Simulation summary

DFT (r2SCAN) gives interstitial Cl in WSi2 (space group I4/mmm) (under 1 bar of Cl2, if no compound forms) (remark: not checked against measurements) a log10 of the chlorine solubility (atoms per host atom) at 100 °C of -125.4, a log10 of the chlorine solubility (atoms per host atom) at 400 °C of -71.7 and a log10 of the chlorine solubility (atoms per host atom) at 800 °C of -46.7.

r²SCAN+rVV10 on rescaled r²SCAN geometries predicts that an interstitial Cl atom (Cl_i) in wolfram (W) (space group Pm-3n) (Cl2 partial pressure of 1 bar, provided no compound precipitates) (remark: not checked against measurements) has a log10 of the chlorine solubility (atoms per host atom) at 100 °C of -89.4, a log10 of the chlorine solubility (atoms per host atom) at 400 °C of -51.9 and a log10 of the chlorine solubility (atoms per host atom) at 800 °C of -34.4.